SbGaTe3 (space group P21/m) by HSE06+D3(BJ) → calculated smallest direct gap 0.745 eV, hole mass (harmonic mean over directions) 0.158 m_e, shear modulus (Hill average) 16.89 GPa, Young's modulus (Hill average) 44.27 GPa, Poisson's ratio (Hill average) 0.311
Cu2GeTe3 (space group Imm2), -2% biaxial strain in the (010) plane by DFT (PBEsol) → volume 25.6 Å³/atom